Simulation summary

We ran DFT-PBEsol on Sn8AuNi in C222 (biaxial ε∥ = -1.2%, (100) plane) and found that its maximum first-shell Ni–neighbour separation r_max is 2.700 Å and its lattice strain perpendicular to the (100) planes is 0.893 %.
We ran DFT-PBEsol on Ag2NiSn in Pmm2 and found that its maximum first-shell Ni–neighbour separation r_max is 3.019 Å.